Computed values

r²SCAN predicts that Ba3Sn2O7 in Cmmm (+1% biaxial strain in the (001) plane) has a theoretical minimum vertical band gap of 2.577 eV.

r²SCAN predicts that CaZnBi in I4/mmm (remark: without LO-TO splitting) has an ω_max(Γ) of 195 1/cm.

HISS gives CaPd2PGe in I4mm a theoretical electronic band gap of 0.00 eV.

GW (G₀W₀@r2SCAN) predicts that CsRbH2I4 in I422 has a theoretical electronic band gap of 6.02 eV.

SevenNet-l3i5 (machine-learned potential) gives Cd3Zn4Se7 in R3m a G_VRH of 17.06 GPa, a VRH Young's modulus of 45.93 GPa, a single-crystal elastic constant C11 of 74.65 GPa, a single-crystal elastic constant C12 of 36.44 GPa, a single-crystal elastic constant C13 of 33.87 GPa and a single-crystal elastic constant C33 of 90.58 GPa.

r2SCAN+D3(BJ) gives MgSnO3 in Cmcm an ε_∞ (isotropic average) of 3.785 and a direction-averaged n(0) of 1.946.

r²SCAN gives ordered SiS0.5Te1.5 in Cm a harmonic average of the effective mass of holes over crystal directions of 1.371 m0.

rVV10 gives AsP in P-3m1 a density of states N(E) averaged over approximately E_F ± 0.4 eV of 0.146 states/eV per atom.

r²SCAN predicts that CdBiP in I212121 has a theoretical density of 7.048 g/cm³, a mean nearest-neighbour distance of 2.623 Å, a lattice parameter along the a axis of 4.920 Å, a cell length b of 7.452 Å, a lattice constant c of 9.056 Å and an average nearest-neighbor distance at the 2-coordinate Bi site of 2.643 Å.

HSE06 gives Co5Al2 in R-3m (remark: doubtful) a volume of 12.2 Å3/atom.

LDA gives GdPt5Al2 in I4/mmm a total magnetic moment per atom of 0.88 μ_B/atom.

PET-MAD-S 1.6 (machine-learned potential) predicts that LiCuHgPbTe4 in I-4 has a volume of 32.5 Å3/atom.

LDA predicts that TiGe in P-6m2 (on the lattice of SnGe) has a total magnetic moment per atom of 0.15 μ_B/atom.

PET-OMat-S (machine-learned potential) gives ordered HgTe0.75Se0.25 in P-43m a G_VRH of 14.27 GPa, a VRH Young's modulus of 37.65 GPa, a maximum zone-centre phonon frequency ω_max of the modelled cell of 134.6 1/cm, an energy of mixing ΔE_mix (reference states: HgTe and HgSe, both in space group F-43m) of 5.309 meV per atom, a polycrystalline Poisson's ratio ν (Hill average) of 0.319 and a v_L (polycrystal) of 2.690 km/s.

MS2 predicts that Pb3CdSTe3 in R3m has a harmonic average of the effective mass of holes over crystal directions of 0.307 m0.

PBEsol predicts that tetragonal YC2 has a lowest q = 0 optical phonon frequency ν_opt (minus sign if imaginary) of 339.4 1/cm.